DFT results

With PBEsol on HSE06 geometries, we obtain for a hafnium–oxygen defect pair (Hf_Zr–O_i) in monoclinic ZrO2 (P21/c) (charge -1, spin 1/2, about C1 symmetry, nucleus: Zr with 8 O at 2.07 to 2.36 Å, 2.21 Å from the atom with the most spin) (remark: this charge is never the stable one; the isotropic part is numerically unsure by about 3 MHz; the isotropic part lacks core polarization) a ⁹¹Zr isotropic hyperfine coupling constant of 9.74 MHz.
With r2SCAN on HSE06 geometries, we obtain for a sulfur–zirconium defect pair (S_O–Zr_Si) in α-quartz SiO2 (P3221) (charge +1, spin 1/2, about C1 symmetry, nucleus: Zr with 5 O at 1.90 to 2.57 Å and 1 S at 2.75 Å, part of the defect, 2.75 Å from the atom with the most spin) (remark: the isotropic part is numerically unsure by about 3 MHz; the isotropic part lacks core polarization; in a test radical the isotropic part was over 25% off the all-electron value) a ⁹¹Zr isotropic hyperfine coupling constant of 12.0 MHz.
Calculations on a lanthanum–nitrogen defect pair (La_Zr–N_O) in ZrSiO4 (I41/amd) (charge +1, spin 1/2, about C1 symmetry, nucleus: Zr with 8 O at 2.08 to 2.33 Å, 4.25 Å from the atom with the most spin) with HSE (remark: a lower, rearranged state exists; the isotropic part is numerically unsure by about 3 MHz; the isotropic part lacks core polarization) yield a ⁹¹Zr isotropic hyperfine coupling constant of -11.1 MHz.
Calculations on lanthanum incorporated on the zirconium sublattice in HfZrO4 (Pc) (polar orthorhombic phase, Hf and Zr in alternate (001) planes, charge +1, spin 1, about C1 symmetry, nucleus: Zr with 7 O at 2.02 to 2.28 Å, 7.23 Å from the atom with the most spin) with HSE (remark: a lower, rearranged state exists; the defect's images may have set the spin's place; the isotropic part is numerically unsure by about 3 MHz; the isotropic part lacks core polarization) yield a ⁹¹Zr isotropic hyperfine coupling constant of 8.24 MHz.